## BaPbTi₂O₆ (space group Amm2, orthorhombic), P = 5 GPa
HSE06 results
theoretical minimum vertical band gap: 3.451 eV

## CsRbO₈BrCl (space group R3m, rhombohedral)
vdW-DF results
theoretical minimum vertical band gap: 2.640 eV

## Si (space group P4₂/mnm, tetragonal)
r2SCAN results
theoretical minimum vertical band gap: 1.716 eV
measured: Si (phase not stated): smallest direct gap = 3.4 eV (4.2 K, at the Γ point)

## Cs₃KRb₂Se₆ (space group Imm2, orthorhombic), lattice fixed to that of Cs₃KRb₂S₆
HSE06 results
theoretical minimum vertical band gap: 2.581 eV